Substitutional selenium on the sulfur site in HfZrCS (P-3m1) (site fraction 1/8) was studied in r2SCAN+SOC (remark: doubtful: it includes the strain energy of another functional's geometry), where its substitution energy equals 0.83 eV.
Substitutional lead on the tin site (site 6 of 8) in Au5Cu3Sn8 (P3m1) (site fraction 1/24) was studied in DFT (r2SCAN), where its substitution energy equals 0.19 eV.